DFT results

HSEsol predicts that Al3CoRhIr(110) in P4mm (film 8.3 angstroms in thickness) has a net magnetic moment μ of 0.2 μ_B/atom.
r2SCAN predicts that the (010) surface of MnFe3Co in Imm2 (7.0 Å film) (remark: doubtful: the result may owe much to the strain of another method's geometry) has a net magnetic moment μ of 2.7 μ_B/atom.
HISS predicts that the (001) surface of ScFe4P2 in P42/mnm (8.8 Å film) has a net magnetic moment μ of 1.5 μ_B/atom.
HSE06 gives Ni2PdCo in P4/mmm a net magnetic moment μ of 1.0 μ_B/atom.
PBEsol gives AlFeCrHf in F-43m a net magnetic moment μ of 0.8 μ_B/atom.
optB88-vdW gives a (100)-cut slab of Fe10Si (roughly 10 Å in thickness, outermost Fe sites occupied by Ru) a net magnetic moment μ of 2.0 μ_B/atom.
HISS gives Ni4Co3Fe2 in C2/m a net magnetic moment μ of 1.6 μ_B/atom.
HSE06 predicts that NbNiGe2(101) in P4/nmm (film 10.1 angstroms in thickness) has a net magnetic moment μ of 0.2 μ_B/atom.
HSE06 gives neptunium monoantimonide in Fm-3m a net magnetic moment μ of 2.0 μ_B/atom.
HSE03 gives the (100) surface of Cu2FeSnS4 in I-42m (10.8 Å film) (remark: not the ground state) a net magnetic moment μ of 0.5 μ_B/atom.
r2SCAN predicts that Ni3Co in Imm2 has a net magnetic moment μ of 1.0 μ_B/atom. Experimentally, Ni3Co (Fm-3m) has a saturation moment per atom of 0.9 μB (extrapolated to 0 K and infinite field, magnetic induction).
LDA gives Ga2Fe2S5 in P6_3/mmc (remark: not the ground state) a net magnetic moment μ of 0.8 μ_B/atom.
r2SCAN gives GaFe8(110) in I4/mmm (film 6.0 angstroms in thickness) a net magnetic moment μ of 2.5 μ_B/atom.
PBEsol gives D022 Pd3V(100) in I4/mmm (film 5.7 angstroms in thickness) (remark: not the ground state) a net magnetic moment μ of 0.4 μ_B/atom.
WC gives Cu2NiPt in P4mm (remark: doubtful) a net magnetic moment μ of 0.0 μ_B/atom.
HISS gives VHf2S6 in R-3 (remark: doubtful: the run may have ended in a false, metastable or unconverged electronic or spin state) a net magnetic moment μ of 0.1 μ_B/atom.
MGGAC predicts that trirutile VTa2O6(100) (film 9.5 angstroms in thickness) (remark: not the ground state) has a net magnetic moment μ of 0.3 μ_B/atom.
HSE06 predicts that a (0001) film of Mn2Ga2Si (about 10 Å thick (on the ordered crystal's own axes)) has a net magnetic moment μ of 1.2 μ_B/atom.
HSE06 gives EuFCl(100) in P4/nmm (film 10.1 angstroms in thickness) a net magnetic moment μ of 2.3 μ_B/atom.
PBEsol+SOC predicts that gadolinium diboride in P6/mmm has a net magnetic moment μ of 2.4 μ_B/atom.
HISS gives GaRh2Mn(110) in Fm-3m (film 4.2 angstroms in thickness) (remark: doubtful) a net magnetic moment μ of 1.3 μ_B/atom.
PBEsol predicts that a (10-10)-cut slab of TiTl2LiCl6 (about 12 Å thick, orientation given in the ordered crystal's axes, with fluorine in place of the outermost chlorine) has a net magnetic moment μ of 0.1 μ_B/atom.
HISS predicts that NaCl-type neptunium mononitride (remark: doubtful: the cells may be in different spin or electronic states, so their differences needn't come from the stated change) has a net magnetic moment μ of 1.6 μ_B/atom. In experiments on NpN (Fm-3m), the saturation moment per atom is 0.7 μB (NaCl type).
PBEsol predicts that ZrCrCN(11-20) in R3m (film 9.4 angstroms in thickness) (remark: not the ground state; doubtful: the cells may be in different spin or electronic states, so their differences needn't come from the stated change) has a net magnetic moment μ of 0.1 μ_B/atom.
HSE06 gives Ni2HoGe2 in I4/mmm (remark: not the ground state) a net magnetic moment μ of 1.0 μ_B/atom.
r2SCAN gives RuRh3Co2 in P3m1 a net magnetic moment μ of 0.6 μ_B/atom.
r2SCAN gives the (11-20) surface of Fe2Co2PtNi in P-3m1 (8.1 Å film) a net magnetic moment μ of 1.8 μ_B/atom.
r²SCAN+SOC predicts that a (001)-cut slab of Cr2W (roughly 13 Å in thickness, outermost Cr sites occupied by V) (remark: doubtful) has a net magnetic moment μ of 0.4 μ_B/atom.
r2SCAN gives Pt2FeW(110) in P4/mmm (film 5.8 angstroms in thickness) a net magnetic moment μ of 0.8 μ_B/atom.
PBEsol predicts that the (100) surface of MnRh5Cu2 in I4/mmm (9.4 Å film) has a net magnetic moment μ of 0.3 μ_B/atom.
r²SCAN+rVV10 predicts that Al5PdCo4(101) in P4/mmm (film 8.3 angstroms in thickness) has a net magnetic moment μ of 0.3 μ_B/atom.
r2SCAN gives a (100) film of RuIn3 (about 10 Å thick, with Tl for the outermost In) a net magnetic moment μ of 0.2 μ_B/atom.